Calculated properties

## low quartz (silica), interstitial oxygen adjacent to a germanium dopant on a silicon site, charge -1, spin 1/2, about C1 symmetry, nucleus: Si with 5 O at 1.64 to 1.79 Å, 1.7 Å from the atom with the most spin
DD-PBE0 on HSE06 geometries results
spin-up minus spin-down electron count in the atom's Voronoi cell: -0.020 electrons

## gaseous NiF(OH)⁺, cation of: fluoro(hydroxo)nickel
ωB97M-V//ωB97X-D3(BJ) results
lowest-energy spin multiplicity: 4

## Co [Fm-3m], B migration by the interstitial mechanism, ferromagnetic, at the highest saddle for diffusion in three dimensions, B next to 6 Co
RPBE results
nearest B–Co separation: 1.79 Å
shortest distance from B to any Co site of the undistorted host lattice: 1.26 Å
B jump distance: 2.51 Å

## unpassivated silicon (100) in the p(2×2) tilted-dimer structure, C atom (in C6H15O3Si; bonded to 3 H and C; one of 3 alike) of reacted Si(OEt)4 (split into C6H15O3Si (on Si) and C2H5O (on Si)), 0.85 nm⁻² coverage
r²SCAN ΔSCF on r²SCAN+rVV10 geometries results
remark: its lab check passed, but had no case like this; other products may be lower
C 1s BE (vs. E_vac of the adsorbate-free surface, one-point calibration to experiment): 290.22 eV

## gaseous Pd(PMe3), name: (trimethylphosphine)palladium
ωB97M-V without VV10//ωB97X-D3(BJ) results
electric dipole moment: 0.92 D

## the gas-phase insertion TiF4 + SiF2 → Ti(SiF3)F3
ωB97X-D3(BJ) results
Δ_rS(298 K, 1 bar): -150.0 J/(mol K)
zero-point energy correction to the reaction enthalpy: 7.3 kJ mol⁻¹

## the reaction NiI2* → NiI* + I* on Al/Ni-terminated NiAl(110)
optB88-vdW//rev-vdW-DF2 results
remark: the same calculation in rev-vdW-DF2 missed its lab check
activation energy (E_a) relative to the adsorbed reactant state: 0.42 eV

## reaction Ni(tmeda)Cl* → NiCl* + tmeda* on Si-terminated NiSi2(111), tmeda: tetramethylethylenediamine
RPBE//rev-vdW-DF2 results
remark: the barrier may be far too high, as the path may not begin at the reactant's lowest pose
activation energy (E_a) relative to the adsorbed reactant state: 0.75 eV

## titanium nitride (TiN) [Fm-3m, No. 225], B replacing N at the peak of the γ-surface path for a 1/2[1-10] displacement on (110)
r2SCAN meta-GGA results
QTAIM charge of B in the site adjacent to the fault plane: -1.66 e
d_min(B–X) at the site nearest the fault plane, X = any neighboring atom: 2.036 Å
boron Bader net charge away from the fault (bulk-like site): -1.79 e
nearest-neighbor distance of B far from the fault: 2.116 Å
ΔV_rel at a site remote from the fault plane: 3.2 Å³

## homonuclear pair of neutral zinc atoms in isolation, lowest-energy state found, classical scattering from the repulsive branch, as a function of c.m. collision energy
scalar-relativistic CCSD(T) results
remark: not checked against measurements; less sure, as one determinant describes the pair poorly
diffusion cross-section Q⁽¹⁾ at E = 300 eV: 2.29 Å²

## HNMe2 adsorbed on Ge(100)-(2×1), with one H on each dimer atom, coverage 0.78 × 10¹⁴ cm⁻², molecular state
r²SCAN+rVV10 results
deformation energy of the surface: 0.01 eV
adsorbate contribution to the deformation energy: 0.00 eV
ΔE_int of the deformed adsorbate and slab: -0.32 eV
non-local dispersion part of the adsorption energy: -0.17 eV

## gaseous BFCl, name: chlorofluoroboron
PBE0-D3(BJ)//ωB97X-D3(BJ) results
adiabatic IP: 7.97 eV

## the reaction CNH* → CN* + H* on Al/Rh-terminated RhAl(110)
RPBE//rev-vdW-DF2 results
remark: not checked against measurements
reaction energy with each species adsorbed separately: 0.10 eV

## Fd-3m Si_(1−x)Al_x with x = 1.56% (7.7×10²⁰ substitutional Al atoms per cm³), non-SOC calculation, ordered array of neutral impurities, host at its undoped r2SCAN lattice constants
HSE06 on r²SCAN geometries results
remark: not checked against measurements
Fermi level position below the valence band maximum of the undoped host at the same hole concentration with a jellium background: 0.259 eV

## a parallel bilayer of BN sliding from Ab Bc to Ab Ca stacking, under a vertical pressure of 8 GPa, sites lettered from the bottom, anions in capitals
optB86b-vdW results
remark: not checked against measurements
lattice parameter fixed to that of the isolated monolayer: 2.510 Å
change in the potential step ΔV = V(vacuum above) − V(vacuum below): -673.9 mV
switchable out-of-plane polarization P_2D (half the absolute change in dipole per area): 2.983 pC/m
monolayer 2D elastic constant C11: 289.3 N/m
monolayer 2D elastic constant C12: 63.8 N/m

## orthorhombic Hf0.5Zr0.5O2(100) on amorphous SiO2, O atom (bonded to 2 Hf at 2.02 to 2.37 Å and 1 Zr at 2.05 Å; 4.2 Å from the defect's centre; 2.9 Å into the orthorhombic Hf0.5Zr0.5O2 from the interface) at interstitial H (charge -1; 4.1 Å into the orthorhombic Hf0.5Zr0.5O2 from the interface) in a stack
HSE06 ΔSCF results
remark: atoms' shifts narrowly missed their lab check; one small model of the interface; the alloy is an ordered stand-in
core-level O 1s binding-energy shift (relative to the mean line inside the orthorhombic Hf0.5Zr0.5O2 without the defect): -0.73 eV

## monoclinic hafnium oxide [P2₁/c, No. 14], nitrogen at an interstitial site, net spin moment: 1 μB for charge 0, 0 μB for charge -1
HSE06 + one-dimensional multiphonon theory results
remark: the host also self-traps holes; other routes probably dominate; near or past the s-wave limit, so it only shows fast capture; depends on where the coupling is taken; such values missed their lab check badly, and real capture can be far faster
direct non-radiative multiphonon capture cross-section for holes at 300 K, defect initially in charge state -1: 4.3e-16 cm²
direct non-radiative multiphonon capture cross-section for holes at 150 K, defect initially in charge state -1: 3.2e-16 cm²
direct non-radiative multiphonon capture cross-section for holes at 450 K, defect initially in charge state -1: 8e-16 cm²
direct multiphonon hole capture coefficient at 300 K for the defect in charge state -1: 2.9e-09 cm³/s
local Arrhenius activation energy of the cross-section for capturing a hole at charge -1, near 300 K: 0.03 eV

## gaseous OsBr, name: osmium monobromide
binary-encounter-Bethe (BEB) theory on Hartree-Fock orbitals with an ωB97M-V threshold results
remark: not checked against measurements; its ionization threshold is unsure; Hartree-Fock's electronic state may differ from DFT's
electron-impact total ionization cross section (TICS) at 10 eV: 0.221 Å²
electron-impact total ionization cross section (TICS) at 12 eV: 1.01 Å²
electron-impact total ionization cross section (TICS) at 15 eV: 2.73 Å²
electron-impact total ionization cross section (TICS) at 20 eV: 5.26 Å²
electron-impact total ionization cross section (TICS) at 30 eV: 8.09 Å²
electron-impact total ionization cross section (TICS) at 50 eV: 9.92 Å²

## reaction RuO(cymene)* → RuO* + cymene* on Ru(0001), cymene: p-cymene
harmonic transition-state theory on r²SCAN+rVV10//rev-vdW-DF2 results
remark: the same calculation in rev-vdW-DF2 missed its lab check on barriers; only an estimate, as no saddle converged
log10 k_fwd (s⁻¹) at 200 °C: -1.7
log10 k_fwd (s⁻¹) at 300 °C: 1.0
log10 k_fwd (s⁻¹) at 400 °C: 2.8
log10 of the reverse rate constant in s⁻¹ at 300 °C, per site at unit coverages: -3.1

## zircon-type hafnium silicate, vacant silicon site, charge 0, spin 1, about C1 symmetry, nucleus: Hf with 8 O at 2.01 to 2.39 Å, 3.32 Å from the atom with the most spin
DD-PBE0 on HSE06 geometries results
remark: a lower, rearranged state exists; the state is in doubt
spin-up minus spin-down electron count in the atom's Voronoi cell: 0.009 electrons

## the gas-phase dissociative electron attachment e⁻ + CF3CHF → C2HF3⁻ + F, parent molecule: 1,2,2,2-tetrafluoroethyl radical
CCSD(T)//ωB97X-D3(BJ) results
remark: not checked against measurements
minimum energy thermochemically required for the reaction at 0 K: 3.51 eV

## an extra Ru atom in amorphous Al2SiO5, charge 0, mean over cells' lowest sites
HSE06 on r²SCAN geometries results
remark: not checked against measurements; a learned potential made the glass
solution energy relative to an isolated Ru atom: -1.96 eV

## amorphous multicomponent oxide with In, Ga and Zn cations in a mole ratio of 1:3:6, O atom (bonded to 1 Ga and 3 Zn; 3.55 Å from the defect) at interstitial H (charge -1; as H on metal; nearest metals Ga at 1.6 Å, Ga at 2.3 Å, Zn at 2.6 Å, Zn at 3.1 Å and Zn at 3.3 Å)
r2SCAN meta-GGA results
remark: such values missed their lab check; a learned potential made the glass; usually not the lowest form at this charge
¹⁷O C_Q: 1.33 MHz
EFG tensor asymmetry: 0.55

## wurtzite gallium nitride [P6₃mc, No. 186], strontium dopant on a gallium site, -1 charge state, 1 × 10²⁰ defects per cm³, excluding phonon scattering by free carriers
HSE06 (partly with r²SCAN force constants) + T-matrix and Boltzmann transport results
remark: the same calculation in r2SCAN missed its lab check on dopants that give free carriers; the defect's scattering is probably a little low; from a small supercell, whose images affect the defect strongly
κ_lat perpendicular to c at 300 K: 102 W/m-K
c-axis lattice thermal conductivity κ_L at 300 K: 97.0 W/m-K